stack of MoS2, MoS2 and WS2 (bottom to top) in AbA BcB CaC stacking, stacking written from the bottom layer up, anion sites capitalized, lattice mismatch fully accommodated by strain by LDA (remark: not checked against measurements) → valence band maximum with respect to the top-surface vacuum level -5.493 eV, CBM energy referenced to the top-surface vacuum level -4.549 eV
clean β-Si$_3$N$_4$(0001) slab, S atom (bonded to 2 H, and to Si of the surface) of intact adsorbed H2S, adsorption density 0.67 nm⁻² by r2SCAN ΔSCF on r2SCAN+rVV10 geometries (remark: not checked against measurements; the surface is metastable, as it has a lower form; at best metastable, as a reacted form is lower) → S 2p3/2 binding energy shift relative to S bonded to 2 H in gas-phase H$_2$S 0.73 eV, S 2p3/2 XPS shift due to initial-state effects, relative to S with 2 bonded H neighbors in H$_2$S vapor 2.76 eV, final-state contribution to the S 2p3/2 core-level shift relative to S bonded to 2 H in gas-phase H$_2$S -2.03 eV
an isolated pair of neutral Cd and Ir atoms, lowest electronic state found by scalar-relativistic r2SCAN → energy of the second-lowest electron configuration found relative to the lowest at r = 2 Å 0.10 eV, energy of the second-lowest electron configuration found relative to the lowest at r = 2.2 Å 0.19 eV, energy of the second-lowest electron configuration found relative to the lowest at r = 2.4 Å 0.20 eV
wurtzite BeO, In$_{Be}$, charge state -1, free-carrier scattering neglected, defect concentration 1 × 10²⁰ cm⁻³, directionally averaged by r2SCAN + T-matrix and Boltzmann transport (remark: this method missed its lab check on dopants that give free carriers; the defect's scattering is probably a little low) → lattice thermal conductivity suppression (1 − κ$_L$/κ$_L$,0) at room temperature 72 %, excess thermal resistivity at room temperature 7.2 m K/kW
CH$_3$CH$_2$CH$_2$ on the mixed cobalt/silicon-terminated CoSi (100) surface by rev-vdW-DF2 (remark: this method missed its lab check) → formation energy referenced to gas-phase CH$_4$ and H$_2$ 1.18 eV
free-standing (001) slab of polar orthorhombic (Pca21) ZrO$_2$ with 6 cation layers, polarization along c, per 27 Å² cell: 3 H$_2$O on each side, 1 H⁺ removed from the positive side and added to the negative side by one-shot HSE06 on r2SCAN+rVV10 orbitals and geometries (remark: this method missed its lab check; some molecules are loosely bound and turn easily; sensitive to the arrangement of H; the k-mesh can miss a band edge) → bulk-referenced IP on the positive side of the polarization 7.09 eV, ionization energy from the bulk VBM at the negative polar surface 6.19 eV
SiHI on the mixed cobalt/silicon-terminated CoSi$_2$ (110) surface by optB88-vdW//rev-vdW-DF2 (remark: the same calculation in rev-vdW-DF2 missed its lab check) → reaction energy to form it from the gases SiH$_4$, HI and H$_2$ -1.60 eV
gaseous TiOI2, name: diiodooxotitanium by PBE0-D3(BJ)//ωB97X-D3(BJ) (remark: not checked against measurements; probably a little low, as the bonds to iodine come out too short) → vertical electron affinity 2.54 eV, vertical detachment energy of the anion 3.01 eV
α-cristobalite SiO$_2$(101) slab terminated by 4.9 single Si–OH groups per nm² of surface, etch step (*O)2GeF2 + HF(g) → (*O)GeF3 + *OH (HF breaking the Ge-O back bond; once the site has reacted with 1 HF; Ge in place of the reacting Si atom), simulation cell of 1.63 nm² by HSE06-D3(BJ)//r2SCAN+rVV10 (remark: r2SCAN+rVV10 missed its lab check on barriers) → E$_a$ (from the adsorbed state) 0.97 eV, E$_{TS}$ (relative to separated reactants) 0.35 eV, back-reaction barrier 0.56 eV
perovskite SrTiO$_3$ with 5 Sr replaced by Ca in a supercell of 8 formula units, single quasirandom supercell, fully relaxed at zero pressure, Pm phase, pseudocubic lattice parameters a ≤ b ≤ c by PBEsol (remark: not checked against measurements; the perovskite cell's tilts and polarity may come from its cation order) → ⟨B–X–B⟩ angle (B = octahedral cation, X = bridging anion) 158.5 °, maximum deviation from 90° of the angles between lattice vectors 0.4 °
elementary step CH$_2$C(C)CH* + * → CH$_2$CCH* + C* on Ru(10$\bar{1}$1) by harmonic transition-state theory on rev-vdW-DF2 (remark: this method missed its lab check on barriers) → log10 of the forward rate coefficient in s⁻¹ at 200 °C 1.2, log10 of the forward rate coefficient in s⁻¹ at 300 °C 3.3, log10 of the forward rate coefficient in s⁻¹ at 400 °C 4.8, log10 of the reverse reaction rate per site in s⁻¹ at unit coverages and 300 °C -4.1
amorphous InGaZnO$_4$ quenched at 270 K/ps, O atom (bonded to 2 In, 1 Ga and 1 Zn; 3.47 Å from the defect) at an O vacancy holding one H (charge +1; as H on metal; the missing O was bonded to 2 In and 2 Ga; nearest metals Ga at 1.9 Å, In at 2.2 Å, Ga at 2.6 Å, In at 2.8 Å and In at 3.5 Å) by r2SCAN (remark: not checked against measurements; a learned potential made the glass; without the cell's charged background, about 0.2 eV higher per unit of positive charge; with the core hole its sign may differ) → initial-state O 1s core-level binding energy shift relative to the O average in the defect-free film 0.46 eV, O 1s binding energy shift without final-state effects, relative to the same atom in the absence of the defect -0.11 eV
antipolar orthorhombic (Pbca) HfO2, clamped to the polar phase's (101) plane at +1% biaxial strain, in its own lowest orientation by LDA (remark: not checked against measurements) → shortest axis of the pseudocubic unit cell 4.971 Å, median of the three pseudocubic lattice parameters 5.027 Å, longest edge of the pseudocubic cell 5.197 Å
single Ni adatom on the Ni(111) surface by r2SCAN+rVV10 (remark: this method missed its lab check on barriers) → minimum activation energy for surface diffusion by hopping 0.096 eV
Ir (#225), Ir$_{i}$, near-⟨100⟩ Ir-Ir split interstitial on the Ir site by r2SCAN + dilute-defect thermodynamics with r2SCAN vibrations (remark: not checked against measurements) → log₁₀ of the thermal-equilibrium defect concentration at 400 °C, in defects per lattice site -56.6
gas-phase reaction Si(CH3)3(OCH(CH2N(CH3)2)(CH3)) → CH3CHCHN(CH3)CH3 + Si(CH3)3(OH) by optB88-vdW//PBE0-D3(BJ) (remark: the same calculation in ωB97M-V missed its lab check on main-group barriers) → Eyring activation enthalpy at 298 K (single step) 224.0 kJ mol⁻¹
gaseous MoCl3(OMe)⁻, quartet, anion of: trichloro(methoxo)molybdenum by r2SCAN-D4//ωB97X-D3(BJ) (remark: the doublet is spin-contaminated, so the true gap may differ much) → E$_{elec}$(S = 1/2) − E$_{elec}$(S = 3/2) 0.49 eV
bare TiN(100), O atom (bonded to S) of intact adsorbed MeSO3H, coverage 0.86 per nm² by PBEsol ΔSCF on r2SCAN+rVV10 geometries (remark: its lab check passed, but had no case like this; at best metastable, as a reacted form is lower; the hole is probably overscreened in this small cell; a charge-transfer final state, so the main line may lie higher) → Fermi-referenced O 1s XPS binding energy calibrated to a single measured peak 533.89 eV
D019 Al3Y(0001) under a thin melt-quenched Al2O3 layer, 51 atoms/nm² layer, averaged over 2 samples, 137 Å² surface cell by r2SCAN + Boltzmann transport (remark: this method missed its lab check on pure metals; a learned potential made the layer) → complement of the specularity parameter, 1 - p (0 for specular scattering) 0.804, Δρ·d per surface, thick-film limit 48.21 μΩ cm nm
Pb adatom on free-standing 1H-WS$_2$ monolayer with a WS_6 vacancy, one W removed with all six nearest S, at its landing site by r2SCAN+rVV10 → Bader charge of Pb -0.20 e, Hirshfeld-partitioned spin magnetization on Pb 0.01 μB, net spin magnetization 2 μB, distance of closest approach between Pb and W atoms 3.03 Å
diamond cubic Si, Sc$_{i}$, charge +2, spin 1/2, about C3v symmetry, nucleus: Si with 4 Si at 2.33 to 2.35 Å, 4.82 Å from the atom with the most spin by DD-PBE0 on HSE06 geometries (remark: the isotropic part lacks core polarization) → isotropic hyperfine interaction with the ²⁹Si nucleus -18.0 MHz, b(²⁹Si) (A∥ = a + 2b) -0.10 MHz
solid Ga(hfac)3, hypothetical molecular crystal isostructural with its chromium counterpart, space group P21/c, 4 formula units per primitive cell by rev-vdW-DF2 → mass per unit volume 2.128 g/cm³, lattice constant along the unique axis 12.900 Å, lowest optic mode frequency at the Brillouin-zone centre 10 cm^-1
self-trapped holes (peroxide, charge state +2) in amorphous In-Ga-O (In:Ga = 3:1), within a few Å of a VBM O site, initial bonds: O–In 2.03 Å, O–In 2.05 Å, O–In 2.21 Å by r2SCAN (remark: a learned potential made the glass; not checked against measurements, and a related check on crystals missed; a single hole may be bound too weakly; one site in one model; a lower form of another sort isn't counted) → defect correlation energy U_eff -0.43 eV
free pair of neutral krypton and rhodium atoms, lowest state found, E(AB) − E(A) − E(B) by scalar-relativistic ωB97M-V (remark: not checked against measurements) → interaction potential at an internuclear distance of 0.7 Å 787.7 eV, interaction potential at an internuclear distance of 0.8 Å 488.6 eV, interaction potential at an internuclear distance of 0.9 Å 303.6 eV, interaction potential at an internuclear distance of 1 Å 188.1 eV, interaction potential at an internuclear distance of 1.1 Å 118.1 eV, interaction potential at an internuclear distance of 1.2 Å 75.28 eV
amorphous indium gallium zinc oxide with an atomic ratio of In:Ga:Zn = 3:1:2, In atom (bonded to 6 O; to 5 O without the defect; 3.91 Å from the defect) at interstitial H (charge -1; as H on metal; nearest metals Ga at 1.6 Å, In at 2.2 Å, Zn at 3.2 Å, Zn at 3.3 Å and Zn at 3.3 Å) by HSE06 on r2SCAN geometries (remark: such values missed their lab check, which had only other elements; a learned potential made the glass; usually not the lowest form at this charge) → ¹¹⁵In NQCC (C_Q) -199 MHz
CH$_2$OH* → CHOH* + H* on Al/Rh-terminated RhAl(110) by optB88-vdW//rev-vdW-DF2 (remark: the same calculation in rev-vdW-DF2 missed its lab check) → energy barrier for the surface reaction from the adsorbed initial state 0.77 eV
splitting of surface-bound MoO$_2$Cl$_2$ into surface-bound MoO$_2$Cl and one chlorine adatom on the molybdenum/silicon-terminated (110) face of tetragonal MoSi$_2$ by rev-vdW-DF2 (remark: this method missed its lab check; it probably has a faster way to split) → energy barrier for the surface reaction from the adsorbed initial state 0.29 eV, transition-state energy referenced to the vapor-phase reactant -3.42 eV
amorphous Al2O3 with 7.2 OH per nm², isopropoxodimethylaluminium adsorbed on a full inhibitor layer of aniline (bound by aniline + OH* → C6H6N* + H2O; 4.5 per nm²), less one molecule per cell,, 1.11 nm² cell by rev-vdW-DF2//r2SCAN+rVV10 (remark: not checked against measurements; one patch of a glass that a learned potential made; the slab has a lower form) → molecular ΔE$_{ads}$ (negative for binding) -0.82 eV
Hf site occupied by Al in a stack of amorphous HfO$_2$ between two Ti$_3$AlC(001) contacts, 2.9 Å from the outermost atomic plane of the electrode at interface 1, coordinated by 1 Al and 5 O, 7.2×10¹³ cm⁻² by HSE06 (remark: one site in one model; includes a wider rearrangement of the stack; another form of the defect shifts it differently; run without spin; only its sign was checked against measurements) → change in the barrier to electrons at the gate electrode (positive when the effective work function goes up) -0.23 eV
clean Co(0001) surface, reacted trisilylamine (split into H8NSi3 (on Co) and H (on Co)), adsorption density 1.19 nm⁻² by r2SCAN on r2SCAN+rVV10 geometries (remark: other products may be lower) → work function Φ of the adsorbate/substrate system 4.45 eV
polar orthorhombic Hf$_{0.5}$Zr$_{0.5}$O$_2$ (space group 29) with cation-site Zn at 3.12% and compensating O vacancies on 1.56% of the O sublattice, stress-free, Zr$_{16}$Hf$_{15}$ZnO$_{63}$ SQS supercell, one configuration by r2SCAN+rVV10 → effective CN of O 3.4, average first-shell bond length of O 2.133 Å
gas-phase reaction CoCp(CO) + Si(NH2)4 → CoH(NHSi(NH2)3)Cp(CO), second reactant: a molecular model of an amino group; surface modeled: silicon nitride by ωB97X-D3(BJ) → separation in the product of the hydrogen and nitrogen atoms whose bond was cleaved 2.31 Å, Mayer bond index for the cleaved H-N bond in the product 0.00, newly formed Co–H bond distance in the product 1.45 Å, Mayer bond order (MBO) of the newly formed Co–H bond in the product 0.83, newly formed Co–N bond distance in the product 1.91 Å, Mayer bond order (MBO) of the newly formed Co–N bond in the product 0.79